Calculated properties

When the reaction Ti(N(CH3)2)2Cl* → Ti(N(CH3)2)Cl* + N(CH3)2* on Si-terminated C54-TiSi2(111) is calculated with harmonic transition-state theory on optB88-vdW//rev-vdW-DF2 (remark: the same calculation in rev-vdW-DF2 missed its lab check on barriers), the 200 °C forward rate constant, log10(k/s⁻¹) is 12.4, the 300 °C forward rate constant, log10(k/s⁻¹) is 12.4, the 400 °C forward rate constant, log10(k/s⁻¹) is 12.5 and the log10 of the reverse rate coefficient in s⁻¹ per surface site at 300 °C, for unit coverages of the reacting species is 10.8.
When the reaction CH2CH* → C2H2* + H* on Al/Co-terminated CoAl(110) is calculated with harmonic transition-state theory on rev-vdW-DF2 (remark: this method missed its lab check on barriers), the 200 °C forward rate constant, log10(k/s⁻¹) is 8.9, the 300 °C forward rate constant, log10(k/s⁻¹) is 9.7, the 400 °C forward rate constant, log10(k/s⁻¹) is 10.2 and the log10 of the reverse rate coefficient in s⁻¹ per surface site at 300 °C, for unit coverages of the reacting species is 1.8.
When AlHCl$_{2}$_ads → AlHCl_ads + Cl_ads on aluminum-terminated Al$_{3}$Ti(110) is calculated with harmonic transition-state theory on rev-vdW-DF2 (remark: this method missed its lab check on barriers), the 200 °C forward rate constant, log10(k/s⁻¹) is 9.4, the 300 °C forward rate constant, log10(k/s⁻¹) is 10.0, the 400 °C forward rate constant, log10(k/s⁻¹) is 10.4, the log10 of the reverse rate coefficient in s⁻¹ per surface site at 300 °C, for unit coverages of the reacting species is 12.2 and the log₁₀ of the surface reaction probability per collision from the gas phase at 300 °C is 0.0.
When the reaction Ru(CH3C(O)CC(CH3)O)(acac)(CO)2* → Ru(acac)(CO)2* + CH3C(O)CC(CH3)O* on Al-terminated RuAl(100) (acac: acetylacetonate) is calculated with harmonic transition-state theory on optB88-vdW//rev-vdW-DF2 (remark: the same calculation in rev-vdW-DF2 missed its lab check on barriers; a bond is so stretched that an adsorbate may be little more than its pieces; the barrier may be too low, as DFT didn't follow the whole path), the 200 °C forward rate constant, log10(k/s⁻¹) is 8.2, the 300 °C forward rate constant, log10(k/s⁻¹) is 9.1 and the 400 °C forward rate constant, log10(k/s⁻¹) is 9.7.
We ran harmonic transition-state theory on RPBE//rev-vdW-DF2 on the dissociation of adsorbed OSiO into adsorbed SiO and O on the Al/Ni-terminated NiAl(110) surface and found that its 200 °C forward rate constant, log10(k/s⁻¹) is 1.7, its 300 °C forward rate constant, log10(k/s⁻¹) is 3.7, its 400 °C forward rate constant, log10(k/s⁻¹) is 5.1 and its log10 of the reverse rate coefficient in s⁻¹ per surface site at 300 °C, for unit coverages of the reacting species is 11.4.
We ran harmonic transition-state theory on r2SCAN+rVV10//rev-vdW-DF2 on the reaction Ta(N(CH3)2)2(NH)* → Ta(N(CH3)2)2N* + H* on N-terminated ε-TaN(10-11) (remark: the same calculation in rev-vdW-DF2 missed its lab check on barriers) and found that its 200 °C forward rate constant, log10(k/s⁻¹) is 4.0, its 300 °C forward rate constant, log10(k/s⁻¹) is 5.5, its 400 °C forward rate constant, log10(k/s⁻¹) is 6.6 and its log10 of the reverse rate coefficient in s⁻¹ per surface site at 300 °C, for unit coverages of the reacting species is -2.4.
When SiH$_{3}$Cl_ads → SiH$_{3}$_ads + Cl_ads on silicon-terminated CoSi$_{2}$(111) is calculated with harmonic transition-state theory on rev-vdW-DF2 (remark: this method missed its lab check on barriers), the 200 °C forward rate constant, log10(k/s⁻¹) is 4.1, the 300 °C forward rate constant, log10(k/s⁻¹) is 5.4, the 400 °C forward rate constant, log10(k/s⁻¹) is 6.4, the log10 of the reverse rate coefficient in s⁻¹ per surface site at 300 °C, for unit coverages of the reacting species is -0.3 and the log₁₀ of the surface reaction probability per collision from the gas phase at 300 °C is -7.3.
When the reaction Al(N(CH3)2)(CH3)* → Al(N(CH3)2)* + CH3* on Al-terminated γ-TiAl(110) is calculated with harmonic transition-state theory on r2SCAN+rVV10//rev-vdW-DF2 (remark: the same calculation in rev-vdW-DF2 missed its lab check on barriers; only an estimate, as no saddle converged; the slab's lower magnetic state isn't used), the 200 °C forward rate constant, log10(k/s⁻¹) is 1.5, the 300 °C forward rate constant, log10(k/s⁻¹) is 3.4, the 400 °C forward rate constant, log10(k/s⁻¹) is 4.8 and the log10 of the reverse rate coefficient in s⁻¹ per surface site at 300 °C, for unit coverages of the reacting species is 11.5.